DFT results

Within r2SCAN, intermetallic Hf4MnIr3 in I4/mmm, no. 139 is found to have a mean Bader basin volume (Hf) of 12.7 Å³, a mean Bader basin volume (Mn) of 15.2 Å³ and a mean Bader basin volume (Ir) of 23.5 Å³.
C7H6CuMo2N4O7 in P-1, no. 2 was studied in r2SCAN+rVV10, where its mean Bader basin volume (Cu) equals 10.6 Å³, its mean Bader basin volume (Mo) equals 9.2 Å³, its mean Bader basin volume (C) equals 9.4 Å³, its mean Bader basin volume (O) equals 14.7 Å³, its mean Bader basin volume (N) equals 11.5 Å³ and its mean Bader basin volume (H) equals 4.4 Å³.
Pd3Rb6Br4Cl8 in Amm2, no. 38 was studied in r2SCAN+rVV10, where its mean Bader basin volume (Rb) equals 27.0 Å³, its mean Bader basin volume (Pd) equals 22.9 Å³, its mean Bader basin volume (Br) equals 37.7 Å³ and its mean Bader basin volume (Cl) equals 31.5 Å³.
Within r2SCAN, intermetallic CaPd4Al8 in I4/mmm, no. 139 is found to have a mean Bader basin volume (Ca) of 13.3 Å³, a mean Bader basin volume (Pd) of 25.7 Å³ and a mean Bader basin volume (Al) of 11.7 Å³.
CoPt2Zn in Pmmm was studied in r2SCAN, where its mean Bader basin volume (Co) equals 10.1 Å³, its mean Bader basin volume (Pt) equals 17.7 Å³ and its mean Bader basin volume (Zn) equals 10.1 Å³.
Within r2SCAN+U, La2CoTiO6 in P21/c is found to have a mean Bader basin volume (La) of 17.5 Å³, a mean Bader basin volume (Co) of 8.8 Å³, a mean Bader basin volume (Ti) of 6.6 Å³ and a mean Bader basin volume (O) of 12.2 Å³.
Within r2SCAN, intermetallic Ba2Ag3AuIn4 in P-4m2, no. 115 is found to have a mean Bader basin volume (Ba) of 28.4 Å³, a mean Bader basin volume (Ag) of 26.4 Å³, a mean Bader basin volume (Au) of 28.9 Å³ and a mean Bader basin volume (In) of 26.0 Å³.
intermetallic ZrPd7Ga2 in I4/mmm, no. 139 was studied in r2SCAN, where its mean Bader basin volume (Zr) equals 12.5 Å³, its mean Bader basin volume (Pd) equals 18.0 Å³ and its mean Bader basin volume (Ga) equals 11.7 Å³.
Within r2SCAN, intermetallic Nb2FeRh5 in Pbam, no. 55 is found to have a mean Bader basin volume (Nb) of 12.2 Å³, a mean Bader basin volume (Fe) of 11.3 Å³ and a mean Bader basin volume (Rh) of 15.8 Å³.
Within r2SCAN, ThAu2Ge2 in I4/mmm is found to have a mean Bader basin volume (Th) of 23.4 Å³, a mean Bader basin volume (Au) of 21.9 Å³ and a mean Bader basin volume (Ge) of 17.5 Å³.
Within r2SCAN+rVV10, the hafnium tin fluoride HfSnF6 in P2/c, no. 13 is found to have a mean Bader basin volume (Hf) of 9.3 Å³, a mean Bader basin volume (Sn) of 19.2 Å³ and a mean Bader basin volume (F) of 13.0 Å³.
C14H11ClN2OS in P-1, no. 2 was studied in r2SCAN+rVV10, where its mean Bader basin volume (C) equals 10.1 Å³, its mean Bader basin volume (H) equals 5.8 Å³, its mean Bader basin volume (O) equals 16.8 Å³, its mean Bader basin volume (N) equals 14.3 Å³, its mean Bader basin volume (S) equals 31.2 Å³ and its mean Bader basin volume (Cl) equals 29.4 Å³.